First-principles data

crystal; symmetry; theory; formation energy from the elements [eV atom⁻¹]; measured
Pd₃GdAs₂; C2/m; r2SCAN meta-GGA; -0.84; -
L12 Al₃Dy; -; r2SCAN meta-GGA; -0.46; -
AuPt₉Cr₂; P4/mmm; r2SCAN meta-GGA; -0.21; -
C₈H₁₂N₂S₄; P2₁/c; r²SCAN+rVV10; -0.03; -
NpGaCsBr₆; P312; r²SCAN+rVV10; -1.48; -
SnCrCsSe₄; Pm; r²SCAN+rVV10; -0.89; -
Ta₃Si; Pnma; r2SCAN meta-GGA; -0.39; Ta3Si (P42/n): formation enthalpy = -154 kJ/mol (298 K)
V12Rh3Pt; Pmmm; r2SCAN meta-GGA; -0.40; -
Re₂Hf; P6₃/mmc; r2SCAN meta-GGA; -0.44; -
Pt₁₂NiCr₃; P4/mmm; r2SCAN meta-GGA; -0.28; -
Cu₂Pt₈Ti; C2/m; r2SCAN meta-GGA; -0.40; -
Pt₃Na₄; P6/mmm; r2SCAN meta-GGA; -0.27; -
Sn₄Au₃PtLa₂; P-4m2; r2SCAN meta-GGA; -0.72; -
Mn(OH)Br; C2/m; r²SCAN+U+rVV10; -1.44; -
EuB₂C₂; I4/mcm; r2SCAN meta-GGA; -0.46; -
Fe2PdPt6; C2/m; r2SCAN meta-GGA; -0.23; -